Computed values

pristine Cu2O (111) facet, C atom (in CH3; bonded to 3 H, and to O of the surface) of reacted AlMe2Cl (split into CH3AlCl (on Cu and O) and CH3O (with O from the slab, with no bond to the surface)), areal coverage of 0.81 per square nanometer
functional: r2SCAN ΔSCF on r2SCAN+rVV10 geometries
remark: not checked against measurements; another termination may be more stable; the surface is metastable, as it has a lower form; other products may be lower; less sure, as electrons probably drifted into a level that the hole pulls down
core-level C 1s binding-energy shift (relative to C bonded to 3 H and Al in gaseous AlMe2Cl): 1.78 eV
final-state (screening) part of the C 1s shift (relative to C bonded to 3 H and Al in gaseous AlMe2Cl): -1.11 eV

α-quartz SiO2 (space group P3221), P on Si's site next to interstitial H, net spin 0 μB at charge +2 and 1 μB at charge +1
functional: r2SCAN meta-GGA
remark: a lower electronic state was found; it has rearranged away from the named sites; one charge is never the lowest (negative U); the pair isn't bound at some charges; one vibration describes it poorly; from an extrapolated curve; such values missed their lab check
Huang Rhys factor (charge +1, from the geometry of charge +2): 110

NbN (space group P-6m2), Sn migration by the vacancy mechanism, on Nb's site, paired with a vacancy of Nb
functional: r2SCAN meta-GGA
Bader charge of Sn (at the transition state): 1.35 e
magnetic moment of Sn (at the transition state): 0.08 μB
relaxation volume (at the transition state): 2.4 Å³
shortest Sn-N distance (at the transition state): 2.27 Å
shortest Sn-Nb distance (at the transition state): 2.85 Å

Sn-doped InP (F-43m, 6.25% of P sites substituted, 1.2×10²¹ cm⁻³), neutral dopant repeated periodically, cell clamped at the dopant-free r2SCAN+rVV10 lattice, SO coupling ignored
functional: LAK on r2SCAN geometries
remark: not checked against measurements; its carriers are neither clearly free nor bound
shift on doping of the lowest level into which the conduction band edge splits: 0.133 eV
spectral weight of the lowest level into which the conduction band edge splits: 87 %
shift on doping of the second-lowest level into which the conduction band edge splits: 0.851 eV
spectral weight of the second-lowest level into which the conduction band edge splits: 8 %

F_O in amorphous In-Ga-Zn-O (In:Ga:Zn = 3:2:1), O site originally coordinated by two Ga at 1.85 and 1.97 Å and two In at 2.25 and 2.63 Å
functional: DD-PBE0
remark: a learned potential made the glass; not checked against measurements; one site in one model
Fermi level, counted upwards from the conduction band minimum, at which the ion takes two electrons and parts into a neutral O vacancy and a distant ion (charge +1): 0.22 eV

cubic GaAs, Te_As-V_As associate, μ_tot(q = +1) = 1 μB, μ_tot(q = 0) = 0 μB
functional: DD-r2SCAN
remark: one charge is never the lowest (negative U); one vibration describes it poorly; from an extrapolated curve; such barriers missed their lab check, and real ones can be far lower
classical capture barrier from the configuration-coordinate curves (hole capture at charge 0): 0.00 eV
Marcus capture barrier (hole capture at charge 0): 0.00 eV

amorphous Ga-Zn oxide (Ga:Zn = 2:1), Ga atom (bonded to 4 O at 1.81 to 1.87 Å) (the 3rd highest in coupling of 3 such), defect-free, quenched sample 5
functional: HSE06 on r2SCAN geometries
remark: such values missed their lab check; a learned potential made the glass
quadrupole coupling C_Q of ⁷¹Ga: -14.2 MHz

Mo3 Si1 (space group Pm-3n), bound S–vacancy pair, with the vacancy on the Si site,, S adjacent to 12 Mo
functional: r2SCAN meta-GGA
Bader charge of S: -1.14 e
Bader volume of S: 15.8 Å³